triclinic Al2As7Ga2In3 (P1), neutral V_Ga (site 1 of 2), supercell size: 28 atoms, reference: pure elements by r²SCAN => formation energy 3.87 eV
tetragonal Mn4PbSc4Si3 (I4mm) by HSE => total magnetic moment per atom 1.29 μ_B/atom